Calculated properties

We ran r2SCAN+U on Fe2ScF9 (P-3m1) and found that its bulk modulus is 109 GPa.

We ran r2SCAN+U on KCrW2O8 (P-3m1) and found that its electron band mass is 3.20 m0.

When Y2ScSi2 (Immm) is calculated with r²SCAN, the mean atoms-in-molecules (AIM) charge on Y is 1.46 e, the mean atoms-in-molecules (AIM) charge on Sc is 1.04 e and the mean atoms-in-molecules (AIM) charge on Si is -1.98 e.

We ran r2SCAN+U on NiMoO4 (P21/c) and found that its me* (DOS) is 12 m0, its CB effective density of states at 300 K is 1e+21 per cm³, its gap to the next-higher conduction band in the same spin channel is 0.00 eV, its effective hole mass is 12 m0, its m*_DOS,h is 9.3 m0 and its valence band effective density of states Nv at 300 K is 7.1e+20 per cm³.

We ran r2SCAN+SOC on Rb3InO3 (C2/m) and found that its spin-orbit-induced spin splitting in the valence band is 0.00 meV, its valence-band spin-splitting constant is 0.00 eV Å, its conduction-electron spin splitting is 0.00 meV and its CB spin-splitting coefficient α is 0.00 eV Å.

When KLiHgS2 (I-4m2) is calculated with r²SCAN, the potassium 3p occupation number per atom is 6.0, the K 3p-band center vs. VBM (occupied states) is -13.58 eV, the mercury 5d occupation number per atom is 9.9, the Hg 5d-band center vs. VBM (occupied states) is -6.49 eV, the sulfur 3p occupation number per atom is 5.2 and the S 3p-band center vs. VBM (occupied states) is -1.78 eV.

When Tl5SbS6 (C2/m) is calculated with r2SCAN+rVV10, the volume is 25.0 Å³/atom.

When Sr3Rh2Pd2Sb4 (P-3m1) is calculated with r2SCAN+rVV10, the volume-specific absorption cross-section σ_abs/V of a small sphere in H₂O (400–700 nm) is 28 μm²/μm³ and the volume-specific absorption cross-section σ_abs/V of a small sphere in H₂O (700–1350 nm) is 8.3 μm²/μm³.

We ran r²SCAN on La2Pd2Pt (Immm) and found that its DOS(EF) (with SOC) is 0.51 per eV per atom.

We ran HSE06 on RaSr2S3 (P-3m1) and found that its calculated energy band gap is 3.25 eV.

We ran r2SCAN+rVV10 shifted to the HSE06 gap on AgScUSe4 (Imma) and found that its calculated absorption onset relative to the band gap is 0.01 eV, its direct optical absorption onset E_onset at 10 μm⁻¹ is 2.12 eV, its direct-transition absorption coefficient α(589 nm) is 9.1 per μm and its maximum theoretical PV efficiency for a 0.5-micrometer-thick absorber (direct absorption only) is 25.9 %.

When PdO2 (R-3m) is calculated with HSE06, the calculated energy band gap is 2.66 eV.